TiP-type zirconium monoarsenide by DFT (r2SCAN) => density 6.73 g cm⁻³, E$_{compound}$ − E$_{competing}$ phases -221 meV per atom, cohesive energy (E$_{coh}$) 5.61 eV/atom, total density of states (TDOS) at E$_{F}$ 0.34 per eV per atom
triclinic Tl$_{2}$CuBeF$_{6}$ (space group P$\bar{1}$) by DFT (r2SCAN) => density 6.40 g cm⁻³, cohesive energy (E$_{coh}$) 4.09 eV/atom
monoclinic potassium pyrosulphate (K$_{2}$S$_{2}$O$_{7}$) (space group C2/c) by r2SCAN+rVV10 => density 2.67 g cm⁻³, cohesive energy (E$_{coh}$) 4.40 eV/atom [measured: density = 2.512 g/cm³ (monoclinic)]
hexagonal NaSiBO$_{4}$ (space group P6$_{3}$) by DFT (r2SCAN) => density 2.93 g cm⁻³, E$_{compound}$ − E$_{competing}$ phases 23 meV per atom, cohesive energy (E$_{coh}$) 6.03 eV/atom
PtO2 (space group R-3m) by DFT (r2SCAN) => density 10.30 g cm⁻³, E$_{compound}$ − E$_{competing}$ phases 52 meV per atom, cohesive energy (E$_{coh}$) 4.33 eV/atom [measured: PtO2 (P-3m1): density = 10.2 g/cm³]
monoclinic NH$_{4}$PCl$_{4}$ (space group P2$_{1}$) by PBE+D3 => density 1.73 g cm⁻³
BiBO3 (space group R3) by r2SCAN+rVV10 => density 6.81 g cm⁻³, E$_{compound}$ − E$_{competing}$ phases 62 meV per atom, cohesive energy (E$_{coh}$) 5.46 eV/atom
KTl3CuCl5 (space group Amm2) by r2SCAN+rVV10 => density 5.75 g cm⁻³, E$_{compound}$ − E$_{competing}$ phases 29 meV per atom, cohesive energy (E$_{coh}$) 3.15 eV/atom
orthorhombic Cs$_{2}$Co$_{3}$Se$_{4}$ (space group Ibam) by r2SCAN+rVV10 => density 5.20 g cm⁻³, E$_{compound}$ − E$_{competing}$ phases -46 meV per atom, cohesive energy (E$_{coh}$) 3.78 eV/atom
hexagonal KAs$_{4}$O$_{6}$F (space group P6mm) by r2SCAN+rVV10 => density 3.58 g cm⁻³, E$_{compound}$ − E$_{competing}$ phases 68 meV per atom, cohesive energy (E$_{coh}$) 4.10 eV/atom
monoclinic zirconium(I) bromide (ZrBr) (space group P2$_{1}$/m) by DFT-PBE => density 5.22 g cm⁻³, E$_{compound}$ − E$_{competing}$ phases 135 meV per atom, cohesive energy (E$_{coh}$) 4.67 eV/atom, total density of states (TDOS) at E$_{F}$ 0.47 per eV per atom
orthorhombic FeGaAl (space group Fdd2) by DFT (r2SCAN) => density 6.40 g cm⁻³, E$_{compound}$ − E$_{competing}$ phases 48 meV per atom, cohesive energy (E$_{coh}$) 3.83 eV/atom
cubic dilithium oxide (Li$_{2}$O) (space group Fm$\bar{3}$m) by DFT (r2SCAN) => density 2.08 g cm⁻³, E$_{compound}$ − E$_{competing}$ phases -734 meV per atom, cohesive energy (E$_{coh}$) 3.98 eV/atom [measured: density = 2.013 g/cm³ (given as specific gravity), cohesive energy = 4.04 eV per atom (cubic, atomization enthalpy at 298 K, thermochemical cycle)]
trigonal cesium scandium double molybdate (CsScMo$_{2}$O$_{8}$) (space group P$\bar{3}$m1), NM calculation by DFT (r2SCAN) => density 3.47 g cm⁻³, cohesive energy (E$_{coh}$) 5.82 eV/atom
orthorhombic CeCrB$_{4}$ (space group Pbam) by DFT (r2SCAN) => density 6.35 g cm⁻³, E$_{compound}$ − E$_{competing}$ phases -15 meV per atom, cohesive energy (E$_{coh}$) 5.96 eV/atom, total density of states (TDOS) at E$_{F}$ 0.62 per eV per atom
monoclinic V$_{12}$O$_{29}$(O$_{2}$) (space group Pm) by r2SCAN+U => density 3.30 g cm⁻³, E$_{compound}$ − E$_{competing}$ phases 34 meV per atom
PrZn (space group Pm-3m) by DFT-PBE => density 6.67 g cm⁻³, E$_{compound}$ − E$_{competing}$ phases -32 meV per atom, total density of states (TDOS) at E$_{F}$ 1.10 per eV per atom
rhombohedral NaVF$_{6}$ (space group R$\bar{3}$) by r2SCAN+U => density 2.74 g cm⁻³, E$_{compound}$ − E$_{competing}$ phases -101 meV per atom
Tl2ReCl6 (space group Fm-3m) by r2SCAN+rVV10 => density 5.81 g cm⁻³, E$_{compound}$ − E$_{competing}$ phases -121 meV per atom, cohesive energy (E$_{coh}$) 3.45 eV/atom
tetragonal CaBiO$_{2}$Br (space group I4mm) by optB86b-vdW => density 6.15 g cm⁻³, E$_{compound}$ − E$_{competing}$ phases -39 meV per atom
hexagonal ScRh$_{6}$P$_{4}$ (space group P$\bar{6}$) by DFT (r2SCAN) => density 8.48 g cm⁻³, E$_{compound}$ − E$_{competing}$ phases 46 meV per atom, cohesive energy (E$_{coh}$) 5.52 eV/atom, total density of states (TDOS) at E$_{F}$ 0.39 per eV per atom
monoclinic KAgF$_{5}$ (space group P2$_{1}$) by DFT (r2SCAN) => density 3.86 g cm⁻³, E$_{compound}$ − E$_{competing}$ phases 32 meV per atom, cohesive energy (E$_{coh}$) 2.81 eV/atom
trigonal NiTiF$_{6}$ (space group P$\bar{3}$1c) by r2SCAN+U => density 3.83 g cm⁻³, E$_{compound}$ − E$_{competing}$ phases 7 meV per atom
tetragonal Ca$_{4}$Ag$_{4}$Al (space group I4/mmm) by DFT-PBEsol => density 4.48 g cm⁻³, total density of states (TDOS) at E$_{F}$ 0.66 per eV per atom